Simulation summary

gas-phase dissociative ionization e⁻ + GeH3(NHMe) → GeH3⁺ + NHMe + 2 e⁻ by PBE0-D3(BJ)//ωB97X-D3(BJ) (remark: not checked against measurements) → thermochemical threshold energy at 0 K 11.14 eV
dissociative electron attachment to gas-phase AgCl(CO) giving Ag(CO)⁻ (a weakly bound complex of fragments) + Cl by PBE0-D3(BJ)//ωB97X-D3(BJ) (remark: not checked against measurements) → thermochemical threshold energy at 0 K 3.07 eV
the gas-phase dissociative electron attachment e⁻ + C2H3Cl → C2H3⁻ + Cl, parent molecule: chloroethylene by B2GP-PLYP-D3(BJ)//ωB97X-D3(BJ) (remark: not checked against measurements) → thermochemical threshold energy at 0 K 3.37 eV
gas-phase ion-pair dissociation e⁻ + SnCl(OH)₃ → Sn(OH)₃⁺ + Cl⁻ + e⁻ by r2SCAN-D4//ωB97X-D3(BJ) (remark: not checked against measurements) → thermochemical threshold energy at 0 K 8.22 eV